{"compound": "trigonal Cl3 In1 Tl1", "space_group": "P-3, #147", "method": "r2SCAN+rVV10", "hull distance [meV atom⁻¹]": 1, "cohesion energy [eV/atom]": 3.09, "mass density [g/cm³]": 4.75, "DFT+SOC formation energy [eV/atom]": -1.267}
{"compound": "monoclinic Pt1 Sb2 Sr1", "space_group": "P2_1/m, #11", "method": "r2SCAN+rVV10", "real part of the dielectric constant at a wavelength of 633 nm": 0.45, "imaginary permittivity ε″ at 633 nm": 12}